- Ca3SiO (Imma), Ta substituting for Ca (10-fold site), 1 in 18: r²SCAN+D3(BJ) (remark: doubtful: it includes the strain energy of another functional's geometry) energy of substitution 3.80 eV